Q: What does HSE06 give for Si substituting for As (Si_As) in K₃Ag₃As₂ (R-3m, No. 166) (on 1 of 8 sublattice sites)?
A: The computed max. energy gap near E_F is 0.594 eV, the M_tot per cell is 1 μB and the largest local spin magnetic moment μ_spin is 0.172 μB.

Q: What does LAK give for neutral antisite Ca on the Pt sublattice (Ca_Pt) in CaPt₄P₂ (P4₂/mnm, No. 136) (supercell size: 28 atoms)?
A: The electronic density of states near the Fermi level (within about 0.4 eV) is 0.398 states/eV per atom.

Q: What does r2SCAN give for Pb substituting for Sb (Pb_Sb) in a sheet of antimony telluride (Sb₂Te₃) (12.5% Pb-doped)?
A: The geometric thickness (center to center of the outermost atoms) is 7.440 Å, the average distance from the dopant site to its 6 nearest neighbors is 3.185 Å and the relative change in area per atom is 0.028 %.

Task: estimate the PBEsol result for Hf₅Mn₄Ga (110) (P4/mmm, No. 123) (4.5 Å thick layer).
Answer: electronic density of states near the Fermi level (within about 0.2 eV) 1.110 states/eV per atom, spin polarization near the Fermi level -32.50 % and largest local spin magnetic moment μ_spin 2.238 μB

Q: What does r2SCAN give for neutral antisite Ga on the Bi sublattice (Ga_Bi) in Ga₂BiSbO₈ (Cmmm, No. 65) (supercell size: 48 atoms)?
A: The mean outward relaxation of the nearest neighbours around the defect is -0.104 Å and the largest atomic shift in the host crystal is 0.123 Å.

Q: What does PBEsol give for LaPd₄Sn₆ (001) (I-42m, No. 121) (10.0 Å thick layer)?
A: The electronic density of states near the Fermi level (within about 0.2 eV) is 0.404 states/eV per atom.

Q: What does r²SCAN+D3(BJ) give for titanium triselenide (TiSe₃) (P2₁/m, No. 11)?
A: The cell volume per atom is 22 Å^3/atom.

Task: estimate the PBEsol result for InAl₄P₄As (010) (Imm2, No. 44) (7.9 Å thick layer).
Answer: specific surface energy 0.9 J m-2

Task: estimate the r2SCAN result for Cs₂BiCl₅ (I4mm, No. 107).
Answer: computed max. energy gap near E_F 3.673 eV and computed E_gap (HOMO-LUMO) 3.673 eV

Experiment gives GeO2 (rutile, P42/mnm) a band gap of 4.68 eV.
Task: estimate the HSE06 result for alpha-cristobalite germanium dioxide (P4₁2₁2, No. 92).
Answer: computed max. energy gap near E_F 5.465 eV and computed E_gap (HOMO-LUMO) 5.465 eV

Q: What does PBEsol give for a neutral Sn vacancy in Au3InSnBi (R3) (24-atom cell)?
A: The mean outward relaxation of the nearest neighbours around the defect is -0.341 Å and the largest atomic shift in the host crystal is 0.850 Å.

Task: estimate the r2SCAN result for I substituting for Se (I_Se) in yttrium fluoroselenide (YSeF) (P6₃/mmc, No. 194) (on 1 of 8 sublattice sites).
Answer: computed max. energy gap near E_F 2.233 eV and computed E_gap (HOMO-LUMO) 0.000 eV

Q: What does MS-B86bl give for Ga₂Al₃As₃Sb₂ (100) (Imm2, No. 44) (8.3 Å thick layer) (remark: doubtful: it includes the strain energy of another functional's geometry)?
A: The specific surface energy is 0.6 J m-2.

Q: What does HSE06 give for Ta₈W (100) (I4/mmm, No. 139) (9.8 Å thick layer)?
A: The electronic density of states near the Fermi level (within about 0.2 eV) is 0.697 states/eV per atom.

Q: What does r2SCAN give for InGa5AlAs7 (Cm)?
A: The lattice constant a is 13.44 Å, the length of lattice vector b is 4.049 Å and the lattice parameter c is 12.17 Å.

Task: estimate the PBEsol result for the (100) surface of HfV2P (Cmcm) (6.7 Å film).
Answer: specific surface energy 2.9 J m-2

Task: estimate the SevenNet-l3i5 (machine-learned potential) result for a neutral Ru vacancy in hcp Ru (P63/mmc) (36-atom cell, from the pure elements).
Answer: energy of formation 1.6 eV

Q: What does HSE06 give for Sr₃Lu₄O₉ (R3, No. 146)?
A: The lattice constant a is 5.868 Å and the lattice parameter c is 24.80 Å.

Task: estimate the LDA result for Fe substituting for Ni in Zr2NiGe2 (C2/m) (1 in 6).
Answer: electronic density of states near the Fermi level (within about 0.4 eV) 0.570 states/eV per atom

Q: What does r2SCAN give for neutral antisite Y on the Pd sublattice (Y_Pd) (next to 3 Tl and 6 Y) in YPdTl (P31m, No. 157) (supercell size: 27 atoms)?
A: The electronic density of states near the Fermi level (within about 0.4 eV) is 0.564 states/eV per atom.

Task: estimate the HSE06+D3(BJ) result for a two-dimensional structure of SbAt₃ (R-3, No. 148) (2 ML).
Answer: computed band gap 2.1 eV

Q: What does r²SCAN+SOC give for Ca substituting for Mg (Ca_Mg) (next to 4 Pt and 4 Rh) in Mg₃RhPt₂ (P-3m1, No. 164) (on 1 of 24 sublattice sites) (remark: doubtful: it includes the strain energy of another functional's geometry)?
A: The substitution energy E_sub is 0.9 eV.

Task: estimate the HSE06 result for Ti₃SnO₈ (Immm, No. 71).
Answer: cell volume per atom 11 Å^3/atom

Q: What does HSE06 give for Fe₂Al (001) (I4₁/amd, No. 141) (16.7 Å thick layer)?
A: The computed band gap is 0.0 eV.

Task: estimate the PBEsol result for a neutral missing F atom (v_F) in a sheet of Sc₂CF₂ (supercell size: 35 atoms) (remark: doubtful).
Answer: M_tot per cell 0.276 μB and largest local spin magnetic moment μ_spin 0.016 μB

Task: estimate the OFR2 result for Sb substituting for Nb (Sb_Nb) (3-fold site) in Nb₂W₂S₇Te (P3m1, No. 156) (16.7% Sb-doped).
Answer: electronic density of states near the Fermi level (within about 0.4 eV) 0.343 states/eV per atom

Task: estimate the HSE06 result for MnNi₂Cu (100) (I4/mmm, No. 139) (5.4 Å thick layer) (remark: doubtful: it includes the strain energy of another functional's geometry).
Answer: specific surface energy 1.6 J m-2

Q: What does r2SCAN give for Mn substituting for Cu in delafossite CuGaO2 (R-3m) (14.3% Mn)?
A: The M_tot per cell is 4.074 μB and the largest local spin magnetic moment μ_spin is 3.625 μB.

Q: What does r2SCAN give for B2 zirconium cobalt (110) (Pm-3m, No. 221) (6.7 Å thick layer) (remark: not the ground state)?
A: The electronic density of states near the Fermi level (within about 0.2 eV) is 0.709 states/eV per atom, the spin polarization near the Fermi level is -13.79 % and the largest local spin magnetic moment μ_spin is 1.472 μB.

Task: estimate the PBEsol result for Pt5Ge (C2/m).
Answer: cell volume per atom 15 Å^3/atom

Q: What does r²SCAN+SOC give for HgGeSb₂ (110) (I-42d, No. 122) (9.0 Å thick layer) (remark: doubtful: it includes the strain energy of another functional's geometry)?
A: The specific surface energy is 0.4 J m-2.

Task: estimate the PBEsol result for CrFeSi (110) (F-43m, No. 216) (13.1 Å thick layer).
Answer: WF 4.7 eV